Computed values

amorphous In-Ga-Zn-O (In:Ga:Zn = 2:1:3), O atom (neighbours Ga at 2.01 Å (which has 4 O), Ga at 2.01 Å (4 O), Zn at 2.06 Å (4 O), Zn at 2.14 Å (4 O); 2.21 Å from the defect) at an O vacancy (charge +2; the missing O was bonded to 1 In, 1 Ga and 2 Zn; nearest metals Zn at 2.1 Å, Zn at 2.2 Å, In at 2.4 Å, Ga at 2.5 Å and In at 3.0 Å) | r²SCAN (remark: such values missed their lab check; a learned potential made the glass) | quadrupole coupling C_Q of ¹⁷O: 2.18 MHz | field-gradient asymmetry η: 0.70
amorphous In-Ga-Zn-O (In:Ga:Zn = 3:1:1), O atom (bonded to 2 In and 1 Zn; 2.73 Å from the defect) at an O vacancy holding two H (charge +2; as one H on metal and a hydroxyl; the missing O was bonded to 2 In and 2 Zn; nearest metals In at 2.0 Å, Zn at 2.2 Å, In at 2.4 Å, Zn at 2.7 Å and Zn at 3.1 Å) | LAK on r²SCAN geometries (remark: such values missed their lab check; a learned potential made the glass) | quadrupole coupling C_Q of ¹⁷O: -2.90 MHz